Simulation summary

Within r2SCAN+rVV10//rev-vdW-DF2, I atom transfer from adsorbed SiI2 to the Si-terminated NiSi2(111) surface, leaving SiI* (remark: the same calculation in rev-vdW-DF2 missed its lab check; no saddle, as the path falls straight to the products; a reactant or product has no intact minimum) is found to have an energy of the proposed path's top relative to the gas-phase reactant of -2.39 eV.

Within r2SCAN+rVV10 on r2SCAN geometries, one impact of a neutral 15 eV He atom on clean W(100) (incident along the normal, on a line that passes 1.36 Å from W at the top and 1.23 Å from W 1.5 Å below the top, slab at 0 K, at the moment of the greatest force on the projectile) (remark: not checked against measurements; one trajectory, not a mean) is found to have a potential energy (relative to the slab at rest and the projectile far away) of 11.36 eV.

Ir on W's site in amorphous Ru46W28N26 (mean over sites) was studied in r2SCAN (remark: not checked against measurements; a learned potential made the glass; only 2 sites gave a value; sites were chosen for an easy hop of the host's atom), where its binding energy to a neighbouring W vacancy (positive if they attract) equals -0.04 eV.

A Be vacancy defect in wurtzite BeO (space group P63mc) (in its lowest form at each charge) was studied in HSE06 (remark: not checked against measurements), where its relaxation volume (charge 0) equals 2.8 Å³, its slope of the formation energy with tensile biaxial strain in the (001) plane (charge 0) equals -86 meV/%, its slope of the formation energy with tensile strain under uniaxial stress along [100] (charge 0, minimum over orientations) equals -60 meV/% and its slope of the formation energy with tensile strain under uniaxial stress along [100] (charge 0, maximum over orientations) equals -18 meV/%.

the reaction Ru(hfac)2(CO)2* + H* → Ru(hfac)(CO)2* + Hhfac* on Ru(0001) (Hhfac: hexafluoroacetylacetone (enol), hfac: hexafluoroacetylacetonate) was studied in rev-vdW-DF2 (remark: this method puts whole depositions too far uphill), where its reaction energy (each species adsorbed separately) equals -1.21 eV.

the gas-phase reaction Rh(hfac)(chd) → Rh(hfac) + chd (chd: 1,3-cyclohexadiene, hfac: hexafluoroacetylacetonato) was studied in PBE0-D3(BJ), where its shortest Rh-C distance to the leaving ligand in the reactant equals 2.067 Å, its longest Rh-C distance to the leaving ligand in the reactant equals 2.114 Å, its total Wiberg-Mayer bond order to the leaving ligand equals 1.99, its Bader charge on the leaving ligand in the reactant equals 0.04 e and its electronic dissociation energy to unrelaxed fragments equals 458 kJ/mol.

Within CCSD(T)//ωB97X-D3(BJ), the gas-phase electron-impact dissociative ionization e + HSO2 → S(O)H⁺ + O + 2e (remark: not checked against measurements) is found to have a thermochemical threshold energy at 0 K of 13.64 eV.

The reaction Ru(tmm)(CO)3 → Ru(tmm)(CO)2* + CO (Ru(tmm)(CO)3 = tricarbonyl(trimethylenemethane)ruthenium) at a full inhibitor layer of HCOOH (bound by HCOOH + OH* → CHO2* + H2O; 1.4 per nm²), less one molecule per cell, on SiOCH model surface of methylated a-SiO2 (2.8 Si-CH3/nm², 1.4 OH/nm²) (1.45 nm² cell, gas at 10 Pa) was studied in transition-state theory on r2SCAN+rVV10 (remark: not checked against measurements; an unconfirmed saddle; one patch of a glass that a learned potential made; the slab may have a lower form; with estimated vibrations), where its log10 of the net rate per site in s⁻¹, ignoring competing reactions (150 °C) equals -16.4, its log10 of the net rate per site in s⁻¹, ignoring competing reactions (250 °C) equals -13.4 and its log10 of the net rate per site in s⁻¹, ignoring competing reactions (350 °C) equals -11.3.

polar o-Hf0.5Zr0.5O2 with 18.8% of the cations replaced by Ga and 4.69% of the O sites left vacant as compensation (stress-free, one quasi-random Hf13Zr13Ga6O61 cell, lowest unconstrained path found for polarization reversal in 32 formula units) was studied in HSE06 on r2SCAN+rVV10 geometries (remark: not checked against measurements), where its switching barrier equals 87.0 meV per formula unit.

Within a collision-limit estimate on r2SCAN-D4//PBE0-D3(BJ) with Lindemann falloff, the gas-phase reaction Ru(acac)3 → Ru(CH3C(O)CHCO)(acac)2 + CH3 (acac: acetylacetonate) (remark: not checked against measurements) is found to have a log10 of an upper bound on the rate constant in s⁻¹ (300 °C, in 100 Pa of N2) of -3.1.

Within r2SCAN+rVV10, a loss peak (mostly the Si-H stretch of SiH2 bonded to two Si) in the infrared difference spectrum (after less before, reacting groups only, field normal to the surface, 20 cm-1 line width) of the step Cl* + H* → HCl(g) (with both atoms from the first of two neighbouring top atoms that aren't dimerised (SiH-Cl and SiH-H); each site atom also has an outer H) on otherwise H-covered Si(001)-2×1 (2.4 nm² cell) (remark: the product may have lower forms) is found to have a harmonic wavenumber of 2234 cm-1.

Within r2SCAN+rVV10, Pca2_1 HfO2:(La,Ti) with 12.5% La and 6.25% Ti on the cation sublattice and 3.12% charge-compensating V_O on the O sublattice (stress-free, one quasi-random Hf26La4Ti2O62 cell, single domain, axis 1 the long one and 3 along the polarization as counted from fluorite) (remark: the polar phase is strongly distorted; functionals disagree widely) is found to have a clamped-ion piezoelectric constant e33 of 0.43 C/m² and an internal-strain part of the piezoelectric constant e33 of -1.41 C/m².

Within PBEsol, antipolar orthorhombic (Pbca) HfO2 with Y on 12.5% of the cation sites and Ta on 12.5% of the cation sites (stress-free, one quasi-random Hf24Y4Ta4O64 cell) (remark: not checked against measurements) is found to have a shortest edge of the pseudocubic cell of 5.012 Å, a middle edge of the pseudocubic cell of 5.069 Å and a longest edge of the pseudocubic cell of 5.228 Å.

A Ga atom (bonded to 4 O at 1.82 to 1.85 Å) in amorphous In-Ga-Zn oxide (In:Ga:Zn = 2:2:1) (defect-free, quenched sample 8) was studied in r2SCAN with semicore states (remark: such values missed their lab check; a learned potential made the glass), where its quadrupole coupling C_Q of ⁷¹Ga equals 15.4 MHz.

Within r2SCAN, an O atom (bonded to 1 In and 3 Zn at 1.95 to 2.06 Å) in a-In–Ga–Zn–O with cation ratio In:Ga:Zn = 1:3:2 (defect-free, quenched sample 1) (remark: such values missed their lab check; a learned potential made the glass) is found to have a quadrupole coupling C_Q of ¹⁷O of -2.99 MHz and a field-gradient asymmetry η of 0.78.

Within r2SCAN, an In atom (neighbours O at 2.11, 2.11, 2.12, 2.14 and 2.15 Å; nearest metal Ga at 3.05 Å; 4.4 Å from the defect) at an O vacancy (charge +1; the missing O was bonded to 3 In and 1 Zn; nearest metals Zn at 1.8 Å, In at 2.1 Å, In at 2.2 Å, In at 2.8 Å and Zn at 3.0 Å) in amorphous In-Ga-Zn oxide (In:Ga:Zn = 5:1:3) (remark: a learned potential made the glass; it may ionize in a larger cell; this form is never the stable one in HSE06) is found to have a net s spin on the atom (in its PAW sphere) of 0.007 electrons, a net p spin on the atom (in its PAW sphere) of 0.003 electrons and a net d spin on the atom (in its PAW sphere) of 0.001 electrons.

A Zn atom (bonded to 5 O at 2.00 to 2.17 Å) in a-In–Ga–Zn–O with cation ratio In:Ga:Zn = 3:1:2 (defect-free, quenched sample 3) was studied in r2SCAN with semicore states (remark: such values missed their lab check; a learned potential made the glass; the sign means little, as η is near 1), where its quadrupole coupling C_Q of ⁶⁷Zn equals -18.1 MHz.

Within RPBE + transition-state theory with r2SCAN vibrations, the Ru adatom on the Si-terminated RuSi(111) surface (CsCl structure) (ideal cut, lowest-energy termination) (remark: the same calculation in r2SCAN missed its lab check on pure metals' adatoms; this ideal face wouldn't be stable in equilibrium) is found to have a log10 of the defect's own diffusion coefficient in cm²/s at 300 °C of -19.4, a log10 of the surface mass-transport diffusivity δD in cm³/s at 100 °C (stoichiometric crystal) of -49.7, a log10 of the surface mass-transport diffusivity δD in cm³/s at 300 °C (stoichiometric crystal) of -35.9 and a log10 of the surface mass-transport diffusivity δD in cm³/s at 400 °C (stoichiometric crystal) of -32.0.

Within r2SCAN on r2SCAN+rVV10 geometries, the Mg_Ti defect at a head-to-tail 90° (101) domain wall in tetragonal PbTiO3 (charge -2, defect at (0.5, 0.5, 0.5) of the non-polar parent's cell, one defect per 89 Å² of wall) (remark: not checked against measurements; the periodic cell distorts the wall's potential step; uncorrected for its images' field, which can attract the wall) is found to have a binding energy to the wall (positive if they attract) of 0.155 eV and a size of its energy difference between the two domains of 0.000 eV.

Within r2SCAN+rVV10 with its own Born charges and ε∞, rutile TiO2 ((001) film at +0.5% biaxial strain, space group I212121, the ideal rutile cell's axes a ≤ b, single domain at 0 K and fixed strain) (remark: this method missed its lab check; its symmetry isn't settled; undoped rutile TiO2 comes out much too soft) is found to have a static permittivity along a of 285, a static permittivity along b of 285 and a static permittivity along c of 470.

Y2Ni12As7 (space group P-6) (r2SCAN structure) was studied in LAK + Boltzmann transport with a constant mean free path (remark: the same calculation in r2SCAN missed its lab check; so anisotropic that a polycrystal's value can lie far from the mean), where its apparent carrier density from the size of the mean Hall coefficient at 295 K equals 0.788 ×10²² cm⁻³ and its Hall mobility at 295 K per nm of mean free path equals 2.89 cm²/(V s).

Within LAK on r2SCAN geometries, bulk SiGe (F-43m) in which 3.7% of the silicon sites are occupied by gallium (impurity density 8.7×10²⁰ cm⁻³) (ordered alloy, periodic array of neutral dopants, at the undoped r2SCAN lattice, no spin-orbit coupling) (remark: not checked against measurements) is found to have a band velocity relative to the undoped band's (corrected for the array's band folding, at the Fermi surface) of 1, a spectral weight kept by the unfolded band (at the Fermi surface) of 89 %, a share of the band on Ga (at the Fermi surface) of 6.2 % and a share of the band on the replaced atom before doping (at the Fermi surface) of 1.5 %.

the gas-phase ion-pair dissociation e⁻ + SiFClBr → SiClBr⁺ + F⁻ + e⁻ was studied in CCSD(T)//ωB97X-D3(BJ) (remark: not checked against measurements), where its thermochemical threshold energy at 0 K equals 10.72 eV.

gaseous Ge(OEt)2 (name: diethoxogermanium) was studied in r2SCAN-D4//ωB97X-D3(BJ) (remark: not checked against measurements), where its vertical ionization energy equals 9.15 eV, its adiabatic ionization energy (the cation is rearranged) equals 8.44 eV, its adiabatic electron affinity equals 0.38 eV and its anion vertical detachment energy equals 0.94 eV.

the gas-phase ion-pair formation e⁻ + YCl2(NEtMe) → YCl2⁻ + NEtMe⁺ (rearranged) + e⁻ was studied in ωB97M-V//ωB97X-D3(BJ) (remark: not checked against measurements), where its thermochemical threshold energy at 0 K equals 7.40 eV.

A surface Ir atom (bonded to 9 Ir, and to I of the adsorbate; level with the adsorbate-free surface's top heavy atom; one of 3 alike) beside intact adsorbed HfI4 on bare Ir(111) (coverage 0.98 per nm²) was studied in r2SCAN ΔSCF on r2SCAN+rVV10 geometries (remark: its lab check passed, but had no case like this; partly dissociated, with a bond stretched by over 18%; at best metastable, as a reacted form is lower), where its core-level Ir 4f7/2 binding energy (from the Fermi level, calibrated to one measured line) equals 60.40 eV, its core-level Ir 4f7/2 binding-energy shift (relative to the substrate's own line) equals -0.41 eV, its initial-state part of the Ir 4f7/2 shift (relative to the substrate's own line) equals -0.41 eV and its final-state (screening) part of the Ir 4f7/2 shift (relative to the substrate's own line) equals 0.00 eV.

Within r2SCAN-D4//ωB97X-D3(BJ), the gas-phase ion-pair dissociation e⁻ + TiOI → TiO⁺ + I⁻ + e⁻ (remark: not checked against measurements) is found to have a thermochemical threshold energy at 0 K of 7.23 eV.

Substitutional P on the Al site in wurtzite AlN (space group P63mc) (charge -3, spin 1/2, about C1 symmetry, nucleus: Al with 4 N at 1.85 to 1.90 Å, 4.67 Å from the atom with the most spin) was studied in PBEsol on HSE06 geometries (remark: this charge is never the stable one), where its quadrupole coupling eQVzz/h of ²⁷Al equals -3.09 MHz and its net spin on the atom (in its Voronoi cell) equals 0.007 electrons.

Within r2SCAN, an In atom (bonded to 5 O and 1 H; to 6 O without the defect; 1.91 Å from the defect) at interstitial H (charge -1; as H on metal; nearest metals In at 1.9 Å, In at 1.9 Å, Zn at 3.5 Å, Zn at 3.5 Å and In at 3.6 Å) in amorphous In-Ga-Zn oxide (In:Ga:Zn = 4:2:3) (remark: not checked against measurements; a learned potential made the glass; usually not the lowest form at this charge; includes a lasting rearrangement of the glass; without the cell's charged background, about 0.2 eV higher per unit of positive charge; with the core hole its sign may differ) is found to have an initial-state In 1s binding-energy shift (relative to its element's mean in the defect-free film) of -0.06 eV and an initial-state In 1s binding-energy shift (relative to the same atom without the defect) of 0.35 eV.

rutile-type TiO2 with 2 Y on the Ti sublattice and 2 F on the O sublattice per 8-formula-unit cell (lowest arrangement found, stress-free, space group P1, the ideal rutile cell's axes a ≤ b) was studied in PBEsol (remark: the same calculation in PBEsol on the r2SCAN+rVV10 structure missed its lab check; the rutile cell is partly reconstructed), where its optical permittivity along a equals 4.96, its optical permittivity along b equals 4.77 and its optical permittivity along c equals 5.58.

A Br atom (bonded to Hf, and to 2 Cu of the surface; one of 2 alike) of intact adsorbed HfBr4 on clean Cu(111) (coverage 1.14 per nm²) was studied in PBEsol ΔSCF on r2SCAN+rVV10 geometries (remark: not checked against measurements), where its core-level Br 3d5/2 binding-energy shift (relative to Br bonded to Hf in gaseous HfBr4, after adding the adsorbate-free surface's work function) equals -2.21 eV.

an SnS-type monolayer of SnS (at -2% strain along the zigzag axis with the other axis held, relaxed from a polar start) was studied in r2SCAN (remark: not checked against measurements), where its valence band maximum relative to the vacuum above equals -4.977 eV and its conduction band minimum relative to the vacuum above equals -3.172 eV.